Computed values

We ran r²SCAN-D4//ωB97X-D3(BJ) on the polar dissociation of an isolated MoBr(CO)4 molecule to MoBr(CO)3⁻ and CO⁺ by electron impact (remark: not checked against measurements) and found that its thermochemical threshold Eth(0 K) is 11.51 eV.
When an unsupported 12-cation-layer (010) slab cleaved from ferroelectric o-Hf0.5Zr0.5O2 (Pca21) (polar axis c, Hf and Zr in alternate planes, bare) is calculated with r²SCAN+rVV10 (remark: not checked against measurements), the polar displacement in the middle of the film as a fraction of the bulk value, along the bulk displacement direction is 101 %, the in-plane polar displacement of cations relative to anions at the film centre (magnitude) is 0.291 Å and the magnitude of the out-of-plane cation off-centering relative to the anions at the slab center is 0.000 Å.
When an O atom (bonded to 3 Ga; 3.42 Å from the defect) at an O vacancy holding two H (charge +2; as one H on metal and a hydroxyl; the missing O was bonded to 1 In, 2 Ga and 1 Zn; nearest metals Ga at 1.7 Å, Ga at 2.2 Å, In at 2.4 Å, Zn at 2.5 Å and Zn at 3.6 Å) in amorphous In-Ga-Zn oxide (In:Ga:Zn = 1:2:1) is calculated with r2SCAN (remark: such values missed their lab check; a learned potential made the glass), the nuclear quadrupole coupling constant C_Q of ¹⁷O is 6.00 MHz and the electric field gradient asymmetry parameter is 0.33.
We ran ωB97M-V without VV10//ωB97X-D3(BJ) on gaseous NbCl4(SMe) (name: tetrachloro(methanethiolato)niobium) and found that its μ is 2.17 D.
When a twofold-coordinated N with a dangling bond (bonded to two Si) near the Si2N2O/Si(001) interface (0.9 Å into the amorphous Si2N2O from interface 1, total charge 0, reaction: N• + H2 → N-H + H) is calculated with HISS + transition-state theory with a kT/h prefactor (remark: one path at one site in one model; the dangling bond's spin starts on another atom; the released atom ends up bonded, not free; an end point may not be fully relaxed; more than one step, with one saddle converged; not checked against measurements), the lg(kf/s⁻¹), ZPE-corrected, at 125 °C is 0.2 and the lg(kf/s⁻¹), ZPE-corrected, at 400 °C is 5.6.
We ran PBEsol on Mg-substituted wurtzite ZnO (33.3% cation-site substitution) ((0001) film at -1% biaxial strain, one quasi-random Zn32Mg16O48 cell, single domain) (remark: not checked against measurements) and found that its elastic stiffness C11 is 200 GPa, its elastic stiffness C12 is 120 GPa, its elastic stiffness C13 is 105 GPa, its elastic stiffness C33 is 211 GPa and its elastic stiffness C44 is 38 GPa.
When a two-atom system of uncharged Ga and Hf in free space (lowest electronic state found, the interaction energy over the bare nuclei's repulsion) is calculated with scalar-relativistic r²SCAN (remark: not checked against measurements), the ratio of the interatomic potential to the unscreened nuclear Coulomb repulsion at 0.8 Å is 0.0110 and the ratio of the interatomic potential to the unscreened nuclear Coulomb repulsion at 0.9 Å is 0.00747.
We ran r²SCAN+rVV10 on Pca2₁ ZrO2 with 3.12% Ba on cation sites, compensated by vacancies on 1.56% of O sites ((001) film at -2% biaxial strain, one quasi-random Zr31BaO63 cell, single domain, axis 1 the long one and 3 along the polarization as counted from fluorite) (remark: not checked against measurements; functionals disagree widely) and found that its piezoelectric constant e33 is -1.04 C/m2.
When the reaction Hf(NMe2)4 → HfC8H24N4(H)* (in which the surface's O-H bond parts, with what it took from the surface in brackets; Hf(NMe2)4 = tetrakis(dimethylamido)hafnium) at a full inhibitor layer of methanesulfonic acid (bound by MeSO3H + OH* → CH3SO3* + H2O; 4.2 per nm²) on amorphous HfO2 surface with an OH density of 6.7 nm⁻² (1.19 nm² cell) is calculated with r²SCAN+rVV10 (remark: one patch of a glass that a learned potential made; other bonds change too), the reacting N···H separation at the transition state is 1.37 Å and the reacting O···H separation at the transition state is 1.22 Å.
We ran r2SCAN on a Zn atom (bonded to 4 O; 3.24 Å from the defect) at interstitial H (charge +1; as a hydroxyl; nearest metals Ga at 2.3 Å, Ga at 2.7 Å, In at 2.8 Å, Zn at 2.9 Å and In at 3.0 Å) in amorphous InGaZnO4 quenched at 3 K/ps (remark: such values missed their lab check; a learned potential made the glass; includes a lasting rearrangement of the glass) and found that its nuclear quadrupole coupling constant C_Q of ⁶⁷Zn is 37.1 MHz and its electric field gradient asymmetry parameter is 0.34.
When monolayer WS2 on a polar monolayer of CuGaP2Se6 (2×2 on 1×1 cells, the polar layer strained to fit, the polar layer's dipole away from WS2, which lies on its side without the Cu) is calculated with HSE06-D3(BJ) on r²SCAN+rVV10 geometries (remark: not checked against measurements), the electrostatic potential jump across the slab, top minus bottom vacuum is -0.353 V.
When Cl_O in amorphous In-Zn oxide (In:Zn = 5:1) (at an O site originally bonded to Zn at 1.93 Å, In at 2.10 Å, In at 2.14 Å, Fermi level at the conduction band minimum, against ½Cl2 and ½O2) is calculated with HSE06 (remark: a learned potential made the glass; not checked against measurements; one site in one model), the E_f (q = +1) is 0.42 eV.
We ran harmonic transition-state theory on RPBE//rev-vdW-DF2 on the reaction Ru(CH2)Cp(CO)2* → RuCp(CO)2* + CH2* on Ru(0001) and found that its 200 °C forward rate constant, log10(k/s⁻¹) is 12.7, its 300 °C forward rate constant, log10(k/s⁻¹) is 12.7, its 400 °C forward rate constant, log10(k/s⁻¹) is 12.8 and its log10(k_rev/s⁻¹) at 300 °C, per site at unit coverages is 4.6.
When a two-atom system of uncharged S and W in free space (lowest electronic state found) is calculated with scalar-relativistic r²SCAN, the ΔE from the lowest to the next-lowest electronic configuration found at R = 0.3 Å is 0.66 eV, the ΔE from the lowest to the next-lowest electronic configuration found at R = 0.35 Å is 0.14 eV, the ΔE from the lowest to the next-lowest electronic configuration found at R = 0.4 Å is 0.20 eV, the ΔE from the lowest to the next-lowest electronic configuration found at R = 0.5 Å is 0.90 eV, the ΔE from the lowest to the next-lowest electronic configuration found at R = 0.6 Å is 0.25 eV and the ΔE from the lowest to the next-lowest electronic configuration found at R = 0.7 Å is 0.19 eV.
When the gas-phase DEA reaction GaBrI + e⁻ → GaI⁻ + Br is calculated with B2GP-PLYP-D3(BJ)//ωB97X-D3(BJ) (remark: not checked against measurements), the thermochemical threshold Eth(0 K) is 1.22 eV.
When wurtzite AlN alloyed with Zn and V at 16.7% and 8.33% of the cation sites, respectively (stress-free, one quasi-random Al36Zn8V4N48 cell, lowest unconstrained path found for polarization reversal in 48 formula units) is calculated with r²SCAN+rVV10 (remark: not checked against measurements), the activation barrier for ferroelectric switching is 89.0 meV per formula unit.
We ran r²SCAN on HSE06 geometries on the (N_{O}–F_{i}) defect complex in alpha-quartz silica (charge -1, spin 1/2, about C1 symmetry, nucleus: O with 2 Si at 1.60 to 1.63 Å, 2.74 Å from the atom with the most spin) (remark: in a test radical the isotropic part was over 25% off the all-electron value) and found that its isotropic hyperfine interaction with the oxygen-17 nucleus is -0.37 MHz and its electron–nuclear dipolar coupling constant T for ¹⁷O (A∥ = A_iso + 2T) is -1.72 MHz.
When the reaction ZnH(CH=CH2)(g) + e⁻ → ZnH⁻(g) + C2H3(g) is calculated with r²SCAN-D4//ωB97X-D3(BJ) (remark: not checked against measurements), the thermochemical threshold Eth(0 K) is 2.47 eV.
When wurtzite GaN with Mg on 16.7% of the cation sites and Hf on 16.7% of the cation sites (stress-free, one quasi-random Ga32Mg8Hf8N48 cell) is calculated with r2SCAN (remark: not checked against measurements), the stiffened longitudinal acoustic velocity along c is 6.55 km s⁻¹.
When CCHC on CN/Rh(111) at a precoverage of 2.0 CN/nm² (1.01 nm² cell) is calculated with r²SCAN+rVV10//rev-vdW-DF2 (remark: the same calculation in rev-vdW-DF2 missed its lab check on clean surfaces; the slab's lower magnetic state isn't used), the formation energy relative to CH4(g) and H2(g) is 4.33 eV and the coverage-induced change in adsorption energy from the clean surface (positive if weaker) is 0.18 eV.
When gaseous GeF(NH2)⁻ (doublet, anion of: amidofluorogermanium) is calculated with ωB97X-D3(BJ), the ZPE is 0.706 eV, the harmonic wavenumber of the lowest-frequency vibration is 136 cm^-1 and the highest normal-mode frequency (harmonic) is 3572 cm^-1.
We ran rev-vdW-DF2 on Pb-for-S substitution in a freestanding 2H-phase MoS2 monolayer and found that its most stable charge state for EF at midgap is 0.00 e.
When a two-atom system of uncharged Cl and Cu in free space (lowest electronic state found, positive if the Cu end is positive) is calculated with scalar-relativistic r²SCAN, the dipole moment at a separation of 1.1 Å is 2.14 D, the dipole moment at a separation of 1.2 Å is 2.48 D, the dipole moment at a separation of 1.3 Å is 2.73 D, the dipole moment at a separation of 1.4 Å is 2.93 D, the dipole moment at a separation of 1.5 Å is 3.12 D and the dipole moment at a separation of 1.6 Å is 3.32 D.
We ran RPBE-D3//r²SCAN+rVV10 on EtNH2 adsorbed on bare Si(100), with buckled dimers (p(2×2)) (coverage 0.85 per nm², intact) (remark: the same calculation in r2SCAN+rVV10 missed its lab check) and found that its ΔE_ads (negative means binding) is -1.66 eV.